EuKGeS4 in P21, #4 by DFT (PBEsol) (remark: the same as without the splitting, since it is a metal in PBEsol) -> highest phonon at Γ with LO-TO splitting 401 cm⁻¹
ZnCr2O4 (zinc chromite) in Fd-3m, #227 by HSEsol -> highest phonon at Γ with LO-TO splitting 736 cm⁻¹
Na2Ti3O7 in P21/m by DFT (PBEsol) -> highest phonon at Γ with LO-TO splitting 935 cm⁻¹
zinc aluminate spinel in Fd-3m, #227 by r2SCAN+rVV10 -> highest phonon at Γ with LO-TO splitting 836 cm⁻¹
KPb2Cl5 in P21/c by r2SCAN meta-GGA (remark: it relaxed far from the starting structure) -> highest phonon at Γ with LO-TO splitting 227 cm⁻¹
1T-zirconium diselenide by DFT (PBE) -> highest phonon at Γ with LO-TO splitting 249 cm⁻¹
Ru2USi2 in I4/mmm, #139 by r2SCAN+D3 (remark: the same as without the splitting, since it is a metal in r²SCAN+D3) -> highest phonon at Γ with LO-TO splitting 432 cm⁻¹
orthorhombic Sb2Se3 in Pnma by r2SCAN+rVV10 -> highest phonon at Γ with LO-TO splitting 231 cm⁻¹